Simulation summary

formula, symmetry, system, method, remark, result
ThCr2Si2-type As2BaCo2, -, "(103) surface plane, terminated by Co over As", r²SCAN, -, surface energy 0.70 J m⁻²
tetragonal BaF6Sr2, "I4/mmm, tetragonal", "S-on-F substitution, crystallographic site 4d, (x, y, z) = (0, 0.5, 0.25)", r²SCAN with HSE06 band edges, further charges may be stable, emission bandwidth at room temperature for hole capture by a center of charge -1 0.67 eV